DFT results

r²SCAN+rVV10 shifted to the HSE06 gap gives tetragonal Sr3As2 (space group No. 122) a RI at 589 nm (polarization ⊥ c) of 3.13 and a refractive index nc at 589 nm of 3.04.
r²SCAN+rVV10 shifted to the HSE06 gap gives monoclinic C8H2Cl5N (space group No. 11) an index of refraction along b at a wavelength of 589 nm of 1.66, a refractive index for 589 nm light polarised at an angle of 45° to the a-axis of 2.00 and a 589 nm refractive index for polarization 37° off the c-axis of 2.08.
r²SCAN shifted to the HSE06 gap predicts that monoclinic Y3IrO7 (space group No. 11) has an index of refraction along b at a wavelength of 589 nm of 1.84, a 589 nm refractive index for polarization 8° off the c-axis of 2.33 and an index of refraction at 589 nm approximately perpendicular to the bc-plane of 2.74.
r²SCAN+rVV10 shifted to the HSE06 gap predicts that triclinic C20H28CoN4O12 (space group No. 2) has a 589 nm refractive index for polarization 13° off the c-axis of 1.48, a refractive index for 589 nm light polarised at an angle of 32° to the a-axis of 1.78 and a refractive index for 589 nm light polarised at an angle of 20° to the b-axis of 1.84.